At the HSE level, Na$_5$O$_2$Cl (R3m) shows a calculated least direct gap of 2.59 eV.
According to HSE, Ag$_4$I$_3$Br (Pm$\bar{3}$m) has a calculated least direct gap of 3.08 eV.
According to HSE, BaZn$_2$S$_3$ (Pmn2$_1$) has a calculated least direct gap of 3.17 eV.
According to HSE, SrPbTi$_2$O$_6$ (I4mm) has a calculated least direct gap of 3.58 eV.